Computed values

[DFT (PBE)] VSn2AlO8 [I-4, #82]: mh* (harmonic average over directions) = 4.808 m_0
[DFT (PBE)] ordered Sc0.5In0.5N [I4_1/amd, #141]: mh* (harmonic average over directions) = 0.558 m_0
[r2SCAN meta-GGA] ordered AlIn0.5Ga0.5S3 [P-6m2, #187]: mh* (harmonic average over directions) = 0.242 m_0
[DFT-LDA] ordered Ga0.5Al0.5As0.25Sb0.75 [R3m, #160]: mh* (harmonic average over directions) = 0.106 m_0, GH = 35.45 GPa, Young's modulus (Voigt–Reuss–Hill average) = 88.80 GPa, c11 = 113.1 GPa, c12 = 36.18 GPa
[optB88-vdW] ordered Sn0.75Si0.25O2 [R-3, #148], +0.5% biaxial strain in the (0001) plane: mh* (harmonic average over directions) = 2.531 m_0, total energy per atom referenced to zero strain = 0.804 meV atom⁻¹, average in-plane stress (tensile positive) = 2.343 GPa
[GLLB-SC] Nb2SnO6 [P-3m1], at 6 GPa: mh* (harmonic average over directions) = 1.578 m_0
[DFT (PBEsol)] ordered Ga0.75Al0.25P [Amm2, #38], at 3 GPa: mh* (harmonic average over directions) = 0.246 m_0
[PBE+D3] InAl3N4 [Pm]: mh* (harmonic average over directions) = 0.685 m_0
[GLLB-SC] PdNa2C2 [P-3m1, #164] (remark: doubtful): mh* (harmonic average over directions) = 0.818 m_0
[DFT (PBEsol)] CsRbSbTlCl6 [F-43m, #216]: mh* (harmonic average over directions) = 0.120 m_0
[DFT (PBE)] ZnSiN2 [R-3m]: mh* (harmonic average over directions) = 0.679 m_0, GH = 111.6 GPa, Young's modulus (Voigt–Reuss–Hill average) = 288.2 GPa, c11 = 507.1 GPa, c12 = 124.0 GPa
[r2SCAN meta-GGA] Hf2Si2SO7 [Cm, #8]: mh* (harmonic average over directions) = 1.522 m_0
[r2SCAN meta-GGA] Sc3InGa2N6 [P3m1]: mh* (harmonic average over directions) = 0.649 m_0
[GFN1-xTB (tight binding)] ordered Zr0.25Ti0.75O2 [P1, #1], +1% biaxial strain in the (001) plane (remark: doubtful: it relaxed to a cell whose proportions differ from the given one's by over 8%): mh* (harmonic average over directions) = 1.627 m_0, total energy per atom referenced to zero strain = -2.941 meV atom⁻¹, average in-plane stress (tensile positive) = -1.743 GPa
[DFT (PBE)] ordered CdS0.25Se0.25Te0.5 [Pm, #6], at 2 GPa: mh* (harmonic average over directions) = 0.448 m_0
[DFT (PBEsol)] ordered Ge0.25Si0.75O2 [Immm, #71], +1.5% biaxial strain in the (010) plane: mh* (harmonic average over directions) = 1.252 m_0, total energy per atom referenced to zero strain = 8.284 meV atom⁻¹, average in-plane stress (tensile positive) = 10.45 GPa
[DFT (PBE)] ordered GeS0.4Se0.6 [R-3m, #166], on the lattice of Sn5S2Se3 (remark: doubtful): mh* (harmonic average over directions) = 0.130 m_0
[DFT-LDA] TiPb3F10 [Pmmm, #47]: mh* (harmonic average over directions) = 1.370 m_0
[PBE+D3(BJ)] MgZnAsF [P3m1]: mh* (harmonic average over directions) = 0.644 m_0
[DFT-LDA] hexagonal CsMgCl3 [P63/mmc], +1% biaxial strain in the (0001) plane: mh* (harmonic average over directions) = 1.594 m_0, total energy per atom referenced to zero strain = 0.394 meV atom⁻¹, average in-plane stress (tensile positive) = 0.524 GPa
[GLLB-SC] Sr3SiSe [P3m1, #156], at 1 GPa (remark: doubtful): mh* (harmonic average over directions) = 0.700 m_0
[DFT (PBE)] Zn2CdMg3O6 [P3m1, #156], -0.5% uniaxial strain along [11-20]: mh* (harmonic average over directions) = 0.828 m_0, total energy per atom referenced to zero strain = 0.119 meV atom⁻¹, applied uniaxial stress (σ > 0 for tension) = -0.539 GPa
[r2SCAN meta-GGA] Zr2PbCaO6 [Pmm2, #25] (remark: doubtful): mh* (harmonic average over directions) = 2.325 m_0
[DFT (PBEsol)] Sn2LaKO6 [P4/mmm, #123] (remark: doubtful): mh* (harmonic average over directions) = 2.032 m_0, GH = 87.93 GPa, Young's modulus (Voigt–Reuss–Hill average) = 222.3 GPa, Voigt-Reuss-Hill Poisson ratio ν_VRH = 0.264, polycrystalline longitudinal sound velocity = 6.573 km s⁻¹, isotropic aggregate VS = 3.720 km s⁻¹
[revTPSS] Sr3AsSb [Pm-3m], at 2 GPa: mh* (harmonic average over directions) = 0.110 m_0
[DFT (PBE)] GeSi5C6 [Cm, #8], on the lattice of PbSi5C6: mh* (harmonic average over directions) = 0.445 m_0
[r2SCAN meta-GGA] AgBF4 [Cmcm] (remark: doubtful): mh* (harmonic average over directions) = 5.220 m_0
[DFT (PBE)] ordered HfSn0.5Ge0.5O4 [Immm, #71], -2.4% biaxial strain in the (001) plane, other dimensions held: mh* (harmonic average over directions) = 1.715 m_0, total energy per atom referenced to zero strain = 26.89 meV atom⁻¹, average in-plane stress (tensile positive) = -15.75 GPa
[DFT-LDA] SnTiSr2O6 [I4/m, #87], +1.5% uniaxial strain along [001], other dimensions held (remark: doubtful): mh* (harmonic average over directions) = 1.838 m_0
[rev-vdW-DF2] AlB5N6 [Amm2, #38] (remark: doubtful): mh* (harmonic average over directions) = 1.134 m_0
[DFT (PBEsol)] ordered GaP0.5As0.5 [Cm, #8], -0.8% uniaxial strain along [001]: mh* (harmonic average over directions) = 0.178 m_0, total energy per atom referenced to zero strain = 0.501 meV atom⁻¹, applied uniaxial stress (σ > 0 for tension) = -0.838 GPa
[optB88-vdW] TiO2-II [Pbcn], +1.6% uniaxial strain along [001]: mh* (harmonic average over directions) = 1.067 m_0, total energy per atom referenced to zero strain = 2.154 meV atom⁻¹, applied uniaxial stress (σ > 0 for tension) = 4.166 GPa [experimental value: unstrained TiO2 (anatase, I41/amd): hole mass 0.8 m_e (298 K)]